First-principles data

crystal & symmetry & case & functional & remark & result \\
\hline
monoclinic Sc$_{6}$Te$_{2}$Se & C2/m & V$_\text{Sc}^{0}$ defect (next to 2 Se), relative to the pure elements, supercell of 27 atoms & r2SCAN-L & doubtful: it includes the strain energy of another functional's geometry & defect formation energy 0.50 eV \\
cubic ordered Zr$_{0.5}$Ti$_{0.5}$Zn$_{2}$ & F$\bar{4}$3m & V$_\text{Zr}^{0}$ defect, 24 atoms per supercell & hybrid DFT (HSE06) & - & density of states within about 0.4 eV of the Fermi level 0.361 states/eV per atom; spin polarisation near the Fermi level -9.05 %; largest spin moment on one atom 1.456 μB \\
orthorhombic Sr$_{2}$CaZn$_{3}$Sn$_{4}$ & C222 & - & DFT (r2SCAN) & - & lattice constant a 6.668 Å; lattice constant b 6.670 Å; lattice constant c 12.01 Å \\
Ti$_{4}$CuZn & - & film, in (110) orientation,, around 10 angstroms thick, outermost copper swapped out for gold & hybrid DFT (HSE06) & - & computed band gap 0.00 eV \\